First-principles data

1. tetragonal BaAgSeF (P4/nmm), pair of Ag_Ba and Ba_Ag antisite defects, charge: 0: r²SCAN energy to exchange two nearby atoms 3.93 eV